Computed values

## Pd₃Zn₃SnGe (space group #6), (001)-plane biaxial strain: +2.4%
PBEsol results
maximum first-shell Ge–neighbour separation r_max: 2.900 Å
out-of-plane strain ε⊥ for the (001) orientation: -3.143 %

## ordered Ga₀.₅Al₀.₅P (space group #115), (100) biaxial strain, ε∥ = -2.4%, ε⊥ = 0
PBEsol results
avg. NN distance rNN: 2.318 Å
minimum distance from Ga to its nearest neighbors: 2.317 Å
maximum first-shell Ga–neighbour separation r_max: 2.330 Å

## ordered EuSe₀.₅Te₀.₅ (space group #123)
PET-OMat-S (machine-learned potential) results
minimum optical phonon frequency ω_min at the Γ point (imaginary modes negative): 48.63 1/cm

## IrSn₂ (space group #225)
optB88-vdW results
DOS within ~0.2 eV of EF: 0.472 states/eV per atom
Fermi-surface average of vF: 7.112 10⁵ m/s

## InAg₄Cd₂Sn (space group #166)
PBE results
formation energy: 0.02 eV atom⁻¹

## InGaAlAs₃ (space group #156)
PBE results
bulk modulus K: 57 GPa

## ordered HgS₀.₅Se₀.₅ (space group #156), (0001)-plane biaxial strain: +1%
PBE results
strain energy per atom: 1.583 meV/atom
avg. in-plane stress (+ = tension): 0.734 GPa

## HfVN₂ (space group #123), AFM stacking of FM (110) layers
PBEsol results
ρ: 10.49 g/cc
avg. NN distance rNN: 2.164 Å